DFT results

GeBiSbSe<sub>4</sub>, atomically thin sheet, -1.2% in-plane biaxial strain by LDA -> strain energy 2.127 meV per atom, mean normal membrane stress (tension positive) -1.522 N/m
TaNbO<sub>5</sub> (Pmm2, No. 25), shear strain of +2.4% between the [100] and [010] directions by LDA -> strain energy 0.365 meV per atom, σ<sub>shear</sub> 0.362 GPa
Ni<sub>3</sub>Cu<sub>5</sub> (Cm, No. 8), +2.25% isotropic strain within the (001) plane by PBEsol -> strain energy 7.487 meV per atom, average in-plane stress (σ<sub>xx</sub> + σ<sub>yy</sub>)/2 (tensile > 0) 4.619 GPa
Pb<sub>2</sub>HfSnO<sub>6</sub> (Pmm2, No. 25), under biaxial strain of +2% in the (010) plane, other dimensions fixed by r2SCAN -> strain energy 10.49 meV per atom, average in-plane stress (σ<sub>xx</sub> + σ<sub>yy</sub>)/2 (tensile > 0) 6.113 GPa
CuBiOTe (P4/nmm, No. 129), under biaxial strain of +1% in the (001) plane, other dimensions fixed by PBE -> strain energy 1.807 meV per atom, average in-plane stress (σ<sub>xx</sub> + σ<sub>yy</sub>)/2 (tensile > 0) 1.580 GPa
CuGaW<sub>2</sub>O<sub>8</sub> (C2/c, No. 15), +2% isotropic strain within the (100) plane by r2SCAN -> strain energy 7.096 meV per atom, average in-plane stress (σ<sub>xx</sub> + σ<sub>yy</sub>)/2 (tensile > 0) 5.455 GPa
Sc<sub>2</sub>InN<sub>3</sub> (I4/mmm, No. 139), -0.75% [110] uniaxial strain by MACE-MPA-0+D3(BJ) (machine-learned potential) -> strain energy 0.620 meV per atom, uniaxial tensile stress (negative in compression) -2.290 GPa
WMo<sub>3</sub>S<sub>6</sub>Te<sub>2</sub> (Imm2, No. 44), +3% isotropic strain within the (010) plane by r²SCAN+D3(BJ) -> strain energy 25.51 meV per atom, average in-plane stress (σ<sub>xx</sub> + σ<sub>yy</sub>)/2 (tensile > 0) 6.641 GPa
BaTe<sub>3</sub> (P-42<sub>1</sub>m, No. 113), -1.2% [100] uniaxial strain by PET-OMat-S (machine-learned potential) -> strain energy 0.311 meV per atom, uniaxial tensile stress (negative in compression) -0.242 GPa
Cd<sub>2</sub>STe (P-4m2, No. 115), +0.5% isotropic strain within the (110) plane by PBE -> strain energy 0.098 meV per atom, average in-plane stress (σ<sub>xx</sub> + σ<sub>yy</sub>)/2 (tensile > 0) 0.207 GPa
Pb8S2Se3Te3 (Pmm2), +1% uniaxial strain along [001] by GFN1-xTB (tight binding) -> strain energy 0.477 meV per atom, uniaxial tensile stress (negative in compression) 0.526 GPa
α-quartz SiO<sub>2</sub> (P3<sub>2</sub>21, No. 154), +2% isotropic strain within the (0001) plane by non-SCC DFTB (tight binding) -> strain energy 2.226 meV per atom, average in-plane stress (σ<sub>xx</sub> + σ<sub>yy</sub>)/2 (tensile > 0) 1.398 GPa
wurtzite InP (P6<sub>3</sub>mc, No. 186), shear strain of +4.5% between the [11-20] and [1-100] directions by PET-OMat-S (machine-learned potential) -> strain energy 5.081 meV per atom, σ<sub>shear</sub> 1.386 GPa
AgCu<sub>2</sub>Sn (Pmn2<sub>1</sub>, No. 31), under biaxial strain of +1% in the (001) plane, other dimensions fixed by PET-OMAD-S (machine-learned potential) -> strain energy 2.154 meV per atom, average in-plane stress (σ<sub>xx</sub> + σ<sub>yy</sub>)/2 (tensile > 0) 2.228 GPa
Sr<sub>2</sub>Pd<sub>5</sub>Cd<sub>5</sub> (P-6m2, No. 187), under biaxial strain of +2.4% in the (0001) plane, other dimensions fixed by PET-OMAD-S (machine-learned potential) -> strain energy 11.71 meV per atom, average in-plane stress (σ<sub>xx</sub> + σ<sub>yy</sub>)/2 (tensile > 0) 3.531 GPa
S (Pbam, No. 55), [001] axis strained by +2%, remaining dimensions unchanged by LDA (remark: doubtful) -> strain energy 5.941 meV per atom
BiSbSeTe<sub>2</sub> (P1, No. 1), shear strain of +4.5% between the [100] and [001] directions by SevenNet-l3i5+D3(BJ) (machine-learned potential) -> strain energy 5.528 meV per atom, σ<sub>shear</sub> 1.269 GPa
Ge5SiN8 (R-3m), +1% biaxial strain in the (10-10) plane by MACE-MPA-0 (machine-learned potential) -> strain energy 2.943 meV per atom, average in-plane stress (σ<sub>xx</sub> + σ<sub>yy</sub>)/2 (tensile > 0) 4.667 GPa
Ge3Br2I4 (P-3m1), +2% biaxial strain in the (0001) plane by LDA -> strain energy 3.675 meV per atom, average in-plane stress (σ<sub>xx</sub> + σ<sub>yy</sub>)/2 (tensile > 0) 0.952 GPa
RbLaAu4O8 (I-4), -2.4% biaxial strain in the (001) plane by MACE-MPA-0 (machine-learned potential) -> strain energy 7.459 meV per atom, average in-plane stress (σ<sub>xx</sub> + σ<sub>yy</sub>)/2 (tensile > 0) -3.394 GPa
GeSi<sub>2</sub>O<sub>6</sub> (C2, No. 5), +1.2% [001] uniaxial strain by PET-OMAD-S (machine-learned potential) -> strain energy 0.543 meV per atom, uniaxial tensile stress (negative in compression) 1.075 GPa
Li<sub>2</sub>MnN<sub>2</sub> (P-3m1, No. 164), +1.5% [1-100] uniaxial strain by PET-OMat-S (machine-learned potential) -> strain energy 1.823 meV per atom, uniaxial tensile stress (negative in compression) 4.601 GPa
BaSrHfTiO<sub>6</sub> (Pmmm, No. 47), -0.75% [001] uniaxial strain by MACE-MPA-0 (machine-learned potential) -> strain energy 0.614 meV per atom, uniaxial tensile stress (negative in compression) -1.942 GPa
α-TiNBr (Pmmn, No. 59), +1.5% isotropic strain within the (001) plane by PET-OMAD-S+D3(BJ) (machine-learned potential) -> strain energy 5.394 meV per atom, average in-plane stress (σ<sub>xx</sub> + σ<sub>yy</sub>)/2 (tensile > 0) 3.369 GPa